We ran HSE06 on the W_Ga defect in GaP (charge +1, spin 1, about Td symmetry, nucleus: Ga with 4 P at 2.36 to 2.37 Å, 7.71 Å from the atom with the most spin, mean of 12 alike) (remark: the isotropic part lacks core polarization) and found that its gallium-69 hyperfine parameter along the principal axis of weakest coupling is 1.95 MHz, its gallium-69 hyperfine parameter along the principal axis of second-strongest coupling is 1.95 MHz and its ⁶⁹Ga principal hyperfine coupling constant (largest in magnitude) is 2.52 MHz.

When the Be_Ga–Ti_Ga center in β-Ga2O3 (charge +1, spin 1/2, on the Ga site with 4 O at a mean 1.84 Å and the Ga site with 6 O at a mean 2.00 Å, about Cs symmetry, nucleus: Ga with 4 O at 1.82 to 1.86 Å, 3.24 Å from the atom with the most spin) is calculated with HSE06 (remark: the isotropic part lacks core polarization), the gallium-69 hyperfine parameter along the principal axis of weakest coupling is -1.18 MHz, the gallium-69 hyperfine parameter along the principal axis of second-strongest coupling is -2.50 MHz and the ⁶⁹Ga principal hyperfine coupling constant (largest in magnitude) is -2.75 MHz.

We ran HSE06 on the As_N–F_i center in GaN (charge 0, spin 1/2, about Cs symmetry, nucleus: Ga with 3 N at 1.93 to 1.94 Å and 1 As at 2.30 Å, 2.3 Å from the atom with the most spin, mean of 2 alike) (remark: this charge is never the stable one; the isotropic part lacks core polarization) and found that its gallium-69 hyperfine parameter along the principal axis of weakest coupling is -10.7 MHz, its gallium-69 hyperfine parameter along the principal axis of second-strongest coupling is -17.1 MHz and its ⁶⁹Ga principal hyperfine coupling constant (largest in magnitude) is -18.0 MHz.

We ran HSE06 on the Se_As–H_i center in GaAs (charge +1, spin 1/2, about C3v symmetry, nucleus: Ga with 4 As at 2.44 to 2.45 Å, 5.86 Å from the atom with the most spin, mean of 3 alike) (remark: this charge is never the stable one; the isotropic part lacks core polarization) and found that its gallium-69 hyperfine parameter along the principal axis of weakest coupling is 24.3 MHz, its gallium-69 hyperfine parameter along the principal axis of second-strongest coupling is 24.4 MHz and its ⁶⁹Ga principal hyperfine coupling constant (largest in magnitude) is 30.5 MHz.

We ran HSE06 on the Ga_Mg–N_O center in MgO (charge +1, spin 1/2, about C2v symmetry, nucleus: Ga with 1 N at 1.99 Å and 5 O at 2.02 to 2.06 Å, part of the defect, 1.99 Å from the atom with the most spin) (remark: the isotropic part lacks core polarization) and found that its gallium-69 hyperfine parameter along the principal axis of weakest coupling is -105 MHz, its gallium-69 hyperfine parameter along the principal axis of second-strongest coupling is -108 MHz and its ⁶⁹Ga principal hyperfine coupling constant (largest in magnitude) is -109 MHz.

When Ga on In's site next to interstitial F in bixbyite In2O3 (space group Ia-3) (charge 0, spin 1/2, on the In site with 6 O at a mean 2.18 Å, about C1 symmetry, nucleus: Ga with 6 O at 1.93 to 2.12 Å, part of the defect, 1.95 Å from the atom with the most spin) is calculated with HSE06 (remark: the isotropic part lacks core polarization), the gallium-69 hyperfine parameter along the principal axis of weakest coupling is -88.5 MHz, the gallium-69 hyperfine parameter along the principal axis of second-strongest coupling is -89.5 MHz and the ⁶⁹Ga principal hyperfine coupling constant (largest in magnitude) is -92.2 MHz.

When As on Si's site next to Ga on Si's site in alpha-quartz SiO2 (space group P3221) (charge +1, spin 1/2, about C1 symmetry, nucleus: Ga with 4 O at 1.75 to 1.94 Å, part of the defect, 1.94 Å from the atom with the most spin) is calculated with HSE06 (remark: HSE06, which gave the structure, may spread the hole too far; the isotropic part lacks core polarization), the gallium-69 hyperfine parameter along the principal axis of weakest coupling is -58.8 MHz, the gallium-69 hyperfine parameter along the principal axis of second-strongest coupling is -60.4 MHz and the ⁶⁹Ga principal hyperfine coupling constant (largest in magnitude) is -63.1 MHz.